Calculated properties

tetragonal TmAu2 (space group No. 139) was studied in SevenNet-l3i5 (machine-learned potential), where its formation energy equals -0.89 eV/atom.